Relaxed structures from a DFT study of Sb on Al's site at the Al core of the 30° Shockley partial in AlSb (F-43m)

They can include metastable forms and reference structures, such as a clean host or a free molecule. Learned potentials proposed many of the starting structures, and made any amorphous part.

The defect in the dipole's cell (Al287Sb289, charge +2), relaxed in r2SCAN:
576
Lattice="23.3494 -21.4254 1.0394 22.1577 21.4254 -0.9375 0 0 17.4789" pbc="T T T"
Sb 13.612 10.246 -0.398
Al 16.153 11.127 -0.265
Al 31.29 11.142 -0.328
Sb 18.728 6.683 -0.212
Sb 26.303 6.673 -0.178
Al 21.256 7.564 -0.176
Al 28.812 7.564 -0.231
Sb 21.228 10.237 -0.191
Sb 28.787 10.232 -0.24
Al 23.752 11.124 -0.185
Sb 16.184 13.813 -0.236
Al 18.725 14.694 -0.159
Al 26.273 14.689 -0.179
Sb 23.863 3.106 -0.091
Al 18.797 4.011 -0.139
Al 26.37 4.004 -0.113
Sb 23.755 13.799 -0.147
Sb 18.793 17.373 -0.063
Sb 26.299 17.364 -0.097
Al 23.993 0.436 0.041
Al 16.573 0.456 0.047
Al 21.333 18.282 -0.04
Sb 14.118 -0.49 0.136
Al 14.142 -3.17 0.3
Al 29.264 -3.126 0.267
Sb 31.911 -7.566 0.426
Sb 34.478 -3.926 0.445
Al 11.685 -6.867 0.5
Al 34.445 -6.639 0.532
Sb 11.712 -4.238 0.508
Sb 9.136 -7.631 0.642
Al 6.644 -3.151 0.772
Al 37.038 -3.074 0.918
Sb 6.696 -0.459 0.932
Al 4.248 0.485 1.044
Sb 44.888 -0.461 1.159
Al 42.392 0.454 1.231
Sb 4.611 3.141 1.321
Sb 37.186 -0.413 1.389
Al 7.179 4.009 1.395
Sb 7.239 6.689 1.496
Al 37.581 4.107 1.638
Sb 37.625 6.759 1.665
Al 9.79 7.542 1.703
Sb 12.44 3.071 1.826
Sb 35.085 3.255 1.841
Al 32.582 7.619 1.81
Sb 32.571 10.277 1.828
Al 12.344 11.161 1.763
Sb 14.91 6.68 1.868
Sb 30.089 6.687 1.941
Sb 17.429 10.246 1.933
Sb 10.436 -0.671 1.996
Al 14.967 4.002 1.952
Al 30.136 4.018 2.031
Sb 22.522 6.672 2.017
Al 17.445 7.567 1.958
Al 25.04 7.56 2.009
Sb 25.01 10.231 1.996
Al 19.962 11.128 1.991
Al 27.526 11.118 1.953
Sb 19.978 13.806 2.029
Sb 27.52 13.787 1.987
Al 22.506 14.698 2.048
Sb 32.75 -0.458 2.145
Sb 20.073 3.114 2.068
Sb 27.641 3.109 2.073
Al 22.592 4.001 2.083
Sb 22.559 17.374 2.14
Al 25.084 18.282 2.115
Sb 25.3 -0.461 2.218
Al 20.236 0.447 2.245
Al 27.804 0.44 2.188
Sb 17.73 -0.451 2.292
Al 12.82 0.446 2.253
Sb 20.405 -18.295 2.4
Al 22.929 -17.387 2.359
Sb 22.995 -14.713 2.442
Al 22.993 -6.687 2.45
Sb 22.928 -4.015 2.376
Al 17.878 -3.123 2.404
Al 25.447 -3.13 2.383
Al 17.983 -13.793 2.51
Al 25.524 -13.824 2.452
Sb 17.981 -11.127 2.534
Sb 25.548 -11.147 2.483
Al 28.08 -10.265 2.532
Al 20.5 -10.243 2.485
Sb 20.473 -7.572 2.466
Sb 28.071 -7.586 2.503
Sb 15.378 -4.032 2.499
Sb 30.56 -4.019 2.488
Al 33.081 -3.091 2.546
Al 15.422 -6.705 2.55
Al 30.602 -6.699 2.586
Al 10.4 -3.285 2.619
Al 35.057 0.718 2.644
Sb 33.166 -11.184 2.691
Al 12.936 -10.284 2.676
Sb 12.922 -7.624 2.71
Sb 35.718 -7.564 2.747
Al 7.873 -6.756 2.842
Sb 7.886 -4.093 2.905
Al 38.266 -6.71 2.979
Al 8.161 0.456 3.001
Sb 38.331 -4.028 3.074
Al 40.892 -3.145 3.17
Sb 3.074 -0.461 3.234
Al 0.583 0.46 3.296
Sb 41.15 -0.474 3.398
Al 38.662 0.408 3.517
Sb 8.502 3.081 3.563
Sb 38.807 3.107 3.757
Al 11.079 3.907 3.944
Sb 11.074 6.612 3.917
Al 36.366 7.626 3.868
Al 33.858 4.189 4.025
Sb 33.831 6.823 3.999
Al 13.609 7.547 4.029
Sb 13.612 10.244 3.972
Al 31.308 11.138 4.036
Al 28.824 7.576 4.132
Sb 28.795 10.243 4.127
Al 16.151 11.13 4.108
Sb 16.176 13.816 4.138
Sb 16.254 3.111 4.178
Sb 31.423 3.11 4.185
Al 18.787 4.001 4.234
Sb 18.721 6.676 4.158
Sb 26.315 6.674 4.189
Al 21.25 7.561 4.194
Sb 21.229 10.237 4.177
Al 23.753 11.127 4.184
Sb 23.766 13.804 4.22
Al 18.716 14.695 4.217
Al 26.287 14.698 4.188
Al 31.508 0.417 4.344
Sb 23.869 3.109 4.275
Al 26.375 4.002 4.252
Sb 18.775 17.373 4.317
Sb 26.341 17.377 4.268
Al 21.312 18.28 4.338
Sb 21.537 -0.454 4.416
Sb 29.016 -0.464 4.412
Al 16.406 0.448 4.444
Al 24.038 0.44 4.397
Sb 24.167 -18.29 4.538
Al 19.153 -17.39 4.6
Al 26.706 -17.386 4.552
Sb 26.782 -14.71 4.641
Al 21.739 -13.818 4.635
Sb 24.258 -7.581 4.644
Sb 19.151 -4.018 4.585
Sb 26.726 -4.027 4.59
Al 21.66 -3.124 4.552
Al 29.247 -3.127 4.634
Sb 13.878 -0.471 4.563
Sb 19.219 -14.714 4.675
Al 29.322 -13.828 4.71
Sb 21.753 -11.142 4.667
Sb 29.359 -11.144 4.73
Al 24.278 -10.256 4.665
Al 16.724 -10.248 4.731
Sb 16.7 -7.581 4.72
Al 19.212 -6.688 4.653
Al 26.786 -6.701 4.673
Al 14.099 -3.14 4.673
Sb 14.216 -11.15 4.829
Sb 31.915 -7.563 4.792
Sb 34.483 -3.913 4.785
Al 31.899 -10.261 4.85
Al 11.626 -6.694 4.877
Al 34.448 -6.624 4.892
Sb 11.591 -3.999 4.892
Sb 9.131 -7.62 5.01
Al 6.709 -3.157 5.136
Sb 6.971 -0.474 5.24
Al 37.065 -3.106 5.257
Al 35.114 0.719 5.257
Al 4.443 0.454 5.373
Sb 44.821 -0.463 5.561
Al 42.33 0.454 5.635
Sb 37.424 -0.477 5.72
Sb 4.64 3.126 5.679
Al 7.198 4 5.744
Sb 7.249 6.682 5.853
Al 37.607 4.098 5.954
Sb 37.634 6.753 6.025
Sb 35.122 3.237 6.142
Al 9.796 7.542 6.065
Al 12.343 11.165 6.13
Sb 12.399 3.045 6.218
Sb 14.898 6.661 6.242
Al 32.574 7.636 6.206
Sb 32.566 10.29 6.216
Al 14.944 3.977 6.331
Al 30.135 4.019 6.342
Sb 30.085 6.69 6.309
Al 17.436 7.555 6.328
Sb 17.427 10.235 6.3
Al 27.525 11.114 6.322
Sb 20.078 3.115 6.434
Sb 27.639 3.11 6.441
Al 22.595 4.001 6.448
Sb 22.525 6.673 6.383
Al 25.042 7.559 6.371
Sb 25.009 10.23 6.363
Al 19.961 11.121 6.359
Sb 19.983 13.799 6.393
Sb 27.515 13.782 6.362
Al 22.511 14.695 6.413
Sb 32.958 -0.398 6.479
Sb 22.57 17.372 6.497
Al 25.094 18.286 6.47
Sb 17.759 -0.457 6.592
Sb 25.269 -0.463 6.612
Al 20.257 0.447 6.574
Al 27.764 0.439 6.58
Al 22.916 -17.385 6.732
Sb 20.39 -18.294 6.769
Sb 22.991 -14.711 6.812
Al 25.519 -13.815 6.824
Sb 20.47 -7.573 6.843
Al 22.99 -6.689 6.823
Sb 15.38 -4.037 6.84
Sb 22.923 -4.017 6.753
Sb 30.584 -3.996 6.844
Al 17.88 -3.127 6.758
Al 25.441 -3.132 6.755
Al 12.665 0.427 6.805
Al 17.986 -13.793 6.872
Sb 17.982 -11.127 6.908
Sb 25.549 -11.139 6.853
Al 28.083 -10.256 6.903
Al 20.5 -10.243 6.857
Sb 28.081 -7.575 6.871
Al 15.428 -6.708 6.905
Al 30.614 -6.682 6.949
Al 33.11 -3.051 6.885
Al 12.934 -10.284 7.011
Sb 12.925 -7.626 7.005
Sb 33.168 -11.185 7.058
Sb 35.712 -7.56 7.112
Al 7.868 -6.767 7.218
Al 10.374 -3.28 7.194
Sb 7.864 -4.107 7.311
Al 38.26 -6.709 7.358
Sb 38.311 -4.023 7.459
Al 40.872 -3.14 7.55
Sb 3.125 -0.455 7.529
Al 0.63 0.461 7.614
Al 8.001 0.484 7.556
Sb 10.369 -0.664 7.81
Sb 41.065 -0.461 7.82
Al 38.575 0.488 7.939
Sb 8.463 3.111 7.954
Sb 38.796 3.155 8.127
Al 36.365 7.63 8.221
Al 11.056 3.922 8.326
Al 33.851 4.072 8.332
Sb 11.065 6.622 8.29
Sb 13.612 10.245 8.339
Sb 33.856 6.737 8.355
Al 13.604 7.549 8.399
Al 31.289 11.146 8.407
Sb 16.275 3.112 8.544
Sb 31.385 3.142 8.538
Sb 18.728 6.683 8.527
Al 28.813 7.565 8.497
Sb 21.229 10.237 8.548
Sb 28.787 10.232 8.497
Al 16.155 11.122 8.475
Sb 16.187 13.807 8.499
Al 31.59 0.484 8.598
Sb 23.863 3.107 8.646
Al 18.797 4.011 8.599
Al 26.371 4.004 8.616
Sb 26.303 6.673 8.559
Al 21.256 7.564 8.562
Al 23.752 11.124 8.553
Sb 23.756 13.798 8.592
Al 18.727 14.69 8.581
Al 26.273 14.689 8.559
Sb 26.3 17.364 8.642
Sb 29.095 -0.455 8.746
Sb 18.798 17.369 8.67
Al 21.337 18.281 8.701
Sb 21.483 -0.454 8.797
Al 23.989 0.436 8.774
Al 16.573 0.456 8.786
Sb 24.179 -18.289 8.896
Al 26.718 -17.388 8.908
Al 21.644 -3.123 8.923
Sb 14.118 -0.489 8.875
Al 19.161 -17.383 8.973
Sb 19.219 -14.709 9.044
Sb 26.787 -14.713 9.001
Al 21.741 -13.815 9.006
Sb 21.758 -11.141 9.036
Al 24.282 -10.252 9.036
Sb 24.266 -7.577 9.013
Al 19.197 -6.686 9.025
Al 26.794 -6.694 9.039
Sb 19.133 -4.014 8.958
Sb 26.738 -4.018 8.956
Al 14.142 -3.169 9.039
Al 29.262 -3.123 8.987
Al 29.33 -13.839 9.072
Sb 29.361 -11.153 9.096
Al 16.712 -10.248 9.099
Sb 16.682 -7.578 9.093
Sb 34.459 -3.921 9.15
Sb 14.193 -11.131 9.196
Al 31.899 -10.266 9.218
Sb 31.91 -7.567 9.16
Al 11.685 -6.865 9.239
Sb 11.713 -4.237 9.248
Al 34.442 -6.634 9.262
Sb 9.135 -7.628 9.381
Al 6.645 -3.152 9.511
Al 37.019 -3.112 9.638
Sb 6.697 -0.459 9.671
Al 4.249 0.485 9.784
Sb 44.903 -0.464 9.905
Al 42.412 0.454 9.962
Sb 37.233 -0.437 10.107
Sb 4.611 3.141 10.06
Al 7.18 4.009 10.135
Sb 7.239 6.689 10.235
Al 37.613 4.107 10.339
Sb 37.627 6.759 10.39
Al 9.791 7.541 10.442
Al 32.572 7.637 10.53
Al 12.345 11.157 10.5
Sb 12.44 3.071 10.565
Sb 35.086 3.309 10.558
Sb 14.911 6.68 10.607
Sb 32.566 10.291 10.569
Sb 10.436 -0.671 10.735
Al 14.967 4.002 10.691
Al 30.13 4.024 10.727
Sb 30.085 6.693 10.676
Al 17.446 7.565 10.698
Al 25.039 7.561 10.745
Sb 17.43 10.243 10.673
Sb 25.01 10.232 10.735
Al 19.963 11.126 10.731
Al 27.526 11.118 10.69
Sb 27.52 13.787 10.726
Sb 20.072 3.114 10.807
Sb 27.638 3.113 10.806
Al 22.59 4.001 10.819
Sb 22.522 6.673 10.756
Sb 19.981 13.804 10.769
Al 22.509 14.696 10.788
Sb 32.717 -0.476 10.866
Al 27.785 0.443 10.901
Sb 22.563 17.372 10.879
Al 25.087 18.281 10.855
Sb 17.729 -0.451 11.032
Sb 25.287 -0.461 10.955
Al 12.821 0.446 10.993
Al 20.234 0.447 10.983
Sb 20.412 -18.295 11.129
Al 22.935 -17.386 11.097
Sb 22.927 -4.016 11.115
Al 17.878 -3.122 11.144
Al 25.446 -3.13 11.119
Al 35.035 0.728 11.073
Sb 22.997 -14.712 11.18
Al 17.986 -13.794 11.241
Al 25.527 -13.822 11.191
Sb 25.549 -11.145 11.222
Al 20.5 -10.244 11.223
Sb 20.472 -7.573 11.205
Sb 28.072 -7.584 11.241
Al 22.992 -6.688 11.189
Sb 15.377 -4.031 11.239
Sb 30.557 -4.018 11.218
Sb 17.981 -11.128 11.271
Al 28.082 -10.264 11.27
Al 15.422 -6.704 11.289
Al 30.605 -6.701 11.32
Al 33.086 -3.114 11.268
Sb 33.166 -11.185 11.43
Al 12.936 -10.282 11.413
Al 10.4 -3.284 11.359
Sb 12.922 -7.623 11.45
Sb 35.72 -7.566 11.477
Al 7.873 -6.755 11.581
Sb 7.886 -4.093 11.645
Al 38.27 -6.723 11.715
Al 8.162 0.456 11.741
Sb 38.337 -4.035 11.798
Al 40.902 -3.159 11.904
Sb 3.081 -0.462 11.977
Al 0.592 0.46 12.039
Sb 41.166 -0.484 12.135
Al 38.698 0.438 12.213
Sb 8.502 3.081 12.303
Sb 38.826 3.121 12.475
Al 36.374 7.623 12.594
Al 11.079 3.907 12.684
Al 33.807 4.226 12.707
Sb 11.075 6.612 12.656
Sb 33.825 6.852 12.729
Sb 13.613 10.243 12.711
Al 13.609 7.546 12.769
Al 16.152 11.127 12.848
Al 31.304 11.143 12.776
Sb 16.254 3.111 12.917
Sb 31.392 3.132 12.917
Sb 18.722 6.675 12.899
Sb 26.311 6.676 12.928
Al 21.25 7.56 12.934
Al 28.819 7.578 12.866
Sb 21.229 10.236 12.917
Sb 28.793 10.245 12.866
Al 23.754 11.126 12.924
Sb 16.178 13.815 12.877
Al 26.288 14.697 12.928
Al 31.436 0.452 13.011
Sb 23.866 3.109 13.013
Al 18.788 4 12.974
Al 26.37 4.006 12.985
Sb 23.767 13.803 12.961
Al 18.72 14.691 12.957
Sb 26.342 17.376 13.009
Sb 28.975 -0.471 13.139
Al 24.032 0.441 13.134
Sb 18.779 17.37 13.056
Al 21.317 18.278 13.077
Sb 21.532 -0.455 13.156
Al 16.406 0.448 13.184
Sb 24.17 -18.289 13.277
Al 19.183 -17.384 13.334
Al 26.709 -17.385 13.293
Sb 19.15 -4.019 13.325
Sb 26.725 -4.027 13.329
Al 21.659 -3.125 13.292
Sb 13.878 -0.471 13.302
Sb 19.221 -14.71 13.411
Sb 26.783 -14.709 13.381
Al 21.744 -13.816 13.373
Al 29.324 -13.827 13.45
Sb 21.754 -11.141 13.406
Al 24.28 -10.255 13.404
Sb 24.259 -7.58 13.383
Al 19.211 -6.69 13.392
Al 26.787 -6.702 13.411
Al 14.099 -3.14 13.413
Al 29.246 -3.133 13.365
Sb 29.36 -11.143 13.469
Al 16.725 -10.249 13.468
Sb 16.699 -7.583 13.459
Sb 31.916 -7.563 13.53
Sb 34.481 -3.93 13.515
Sb 14.216 -11.152 13.566
Al 31.901 -10.263 13.59
Al 11.626 -6.693 13.617
Al 34.456 -6.65 13.632
Sb 11.591 -3.998 13.632
Sb 9.13 -7.617 13.751
Al 6.71 -3.157 13.876
Sb 35.071 0.732 13.942
Al 37.058 -3.169 13.985
Sb 6.975 -0.475 13.981
Al 4.447 0.454 14.115
Sb 44.821 -0.464 14.299
Al 42.332 0.459 14.377
Sb 4.641 3.126 14.42
Sb 37.531 -0.508 14.464
Al 7.199 4 14.484
Sb 7.25 6.683 14.592
Al 37.685 4.103 14.693
Sb 37.629 6.757 14.765
Al 9.797 7.542 14.805
Sb 35.116 3.403 14.874
Al 32.566 7.639 14.949
Al 12.345 11.16 14.871
Sb 12.399 3.045 14.958
Sb 14.898 6.661 14.982
Sb 30.077 6.697 15.049
Sb 17.427 10.235 15.041
Sb 32.565 10.292 14.955
Al 14.944 3.977 15.071
Al 30.113 4.031 15.091
Sb 22.524 6.672 15.124
Al 17.437 7.555 15.068
Al 25.041 7.559 15.113
Sb 25.009 10.23 15.104
Al 19.961 11.12 15.099
Al 27.525 11.114 15.063
Sb 19.983 13.798 15.135
Sb 27.515 13.781 15.102
Sb 32.776 -0.468 15.194
Sb 20.078 3.114 15.175
Sb 27.626 3.113 15.18
Al 22.596 4.001 15.189
Al 22.511 14.695 15.152
Sb 22.57 17.372 15.238
Al 25.095 18.286 15.21
Sb 17.759 -0.457 15.333
Al 20.257 0.446 15.316
Al 27.752 0.445 15.323
Sb 25.262 -0.464 15.351
Sb 20.394 -18.291 15.513
Al 22.923 -17.383 15.473
Sb 22.923 -4.018 15.492
Al 17.879 -3.127 15.498
Al 25.441 -3.133 15.496
Al 12.666 0.427 15.545
Sb 22.992 -14.709 15.553
Al 17.993 -13.795 15.612
Al 25.522 -13.812 15.564
Sb 17.98 -11.129 15.647
Sb 25.552 -11.135 15.592
Al 28.087 -10.253 15.643
Al 20.5 -10.245 15.597
Sb 20.469 -7.574 15.582
Sb 28.085 -7.569 15.611
Al 15.427 -6.709 15.644
Al 22.989 -6.691 15.563
Sb 15.38 -4.038 15.579
Sb 30.583 -3.984 15.588
Al 12.935 -10.287 15.75
Sb 12.925 -7.629 15.744
Al 30.623 -6.683 15.691
Al 33.147 -3.135 15.657
Sb 33.168 -11.185 15.798
Sb 35.715 -7.563 15.858
Al 10.374 -3.28 15.934
Al 7.867 -6.767 15.96
Al 38.262 -6.71 16.096
Sb 7.864 -4.107 16.052
Sb 38.312 -4.017 16.209
Al 40.878 -3.143 16.289
Sb 3.123 -0.455 16.268
Al 8.002 0.484 16.297
Al 0.628 0.461 16.355
Sb 41.041 -0.459 16.546
Sb 10.37 -0.664 16.55
Sb 8.463 3.112 16.694
Al 38.561 0.517 16.778
Sb 38.797 3.176 16.899
Sb 11.066 6.623 17.03
Al 36.371 7.628 16.977
Al 11.056 3.923 17.066
Sb 33.86 6.733 17.085
Al 13.605 7.549 17.139
Al 33.824 4.066 17.176
Sb 16.275 3.112 17.284
Sb 31.358 3.151 17.285
Al 31.574 0.507 17.442
Sb 21.485 -0.454 17.538
Sb 29.087 -0.46 17.479
Sb 24.179 -18.289 17.638
Al 26.718 -17.388 17.648
Al 19.17 -17.377 17.72
Sb 26.787 -14.712 17.741
Al 21.742 -13.814 17.747
Sb 19.132 -4.014 17.697
Sb 26.739 -4.017 17.696
Al 21.645 -3.124 17.663
Sb 19.219 -14.705 17.788
Al 29.33 -13.839 17.812
Sb 29.361 -11.152 17.837
Sb 21.758 -11.14 17.776
Al 24.283 -10.252 17.775
Al 16.712 -10.25 17.841
Sb 16.682 -7.58 17.832
Sb 24.267 -7.576 17.752
Al 19.197 -6.687 17.764
Al 26.795 -6.694 17.781
Sb 14.193 -11.133 17.936
Al 31.899 -10.266 17.958
